* Cs2CaMnF6 (space group Fm-3m): r2SCAN+U nearest neighbours (Mn–F) 2.15 Å, nearest neighbours (Ca–F) 2.27 Å, nearest neighbours (Cs–F) 3.13 Å
* SrYAuTe3 (space group Pnma): r2SCAN+rVV10 nearest neighbours (Au–Te) 2.80 Å, nearest neighbours (Y–Te) 3.02 Å, nearest neighbours (Sr–Te) 3.32 Å